Compound & Symmetry & Method & Static dielectric constant \\
\hline
Al4InP5 & No. 8 & PBEsol & 11.1 \\